Simulation summary

Q: What does r2SCAN+rVV10 give for an O atom (bonded to 3 Ru of the surface) of adsorbed atomic O on Ru(0001), with a full layer of H in fcc hollows (coverage 0.99 per nm²) (remark: at best metastable, as a reacted form is lower; a bond of the surface opens)?
A: The shortest O–Ru bond length to the surface is 1.98 Å, the longest O–Ru(surf) bond length is 1.99 Å and the vertical offset Δz from the highest non-H atom of the pre-adsorption surface is 1.2 Å.